Within PBEsol, a (110)-oriented film of indium(III) phosphide (InP) (about 8 Å thick, with As for the outermost P) is found to have a theoretical lowest direct bandgap of 1.100 eV.